Simulation summary

## vanadium dioxide fluoride in P4/n, tetragonal, (0 0 1) face
r2SCAN+rVV10 results
surface energy: 0.20 J/m²

## CrFe2 in P-3m1, (11-21) surface
DFT-r2SCAN results
surface energy: 2.47 J/m²

## Cs2AuH2 in I4/mmm, tetragonal, (1 0 1) face
r2SCAN+rVV10 results
surface energy: 0.18 J/m²

## Na5WSbSe8 in Fdd2, orthorhombic, (3 3 1) face
r2SCAN+rVV10 results
remark: perhaps lowered by a distortion
surface energy: 0.30 J/m²

## Rh2Ir2Pt4P3 in I41md, tetragonal, (0 0 1) face
DFT-r2SCAN results
surface energy: 1.58 J/m²

## Nowotny–Juza LiMgAs, (3 3 1) face
DFT-r2SCAN results
surface energy: 0.73 J/m²

## V2SiO4 in Fd-3m, cubic, (1 0 0) face
r2SCAN+U results
remark: may be polar
surface energy: 1.73 J/m²

## scandium digermanide in Cmcm, orthorhombic, (0 4 1) face
DFT-r2SCAN results
surface energy: 1.17 J/m²

## Si39C41 in P-42m, (001) surface
DFT-r2SCAN results
surface energy: 3.73 J/m²

## Ag2Mg7SnTe10 in P2, monoclinic, (1 1 -1) face
r2SCAN+rVV10 results
remark: may be polar
surface energy: 0.48 J/m²

## Ta35WN18 in P1, (010) surface
DFT-r2SCAN results
surface energy: 2.86 J/m²

## Cs2TiTe3 in Cmcm, (311) surface
r2SCAN+rVV10 results
surface energy: 0.24 J/m²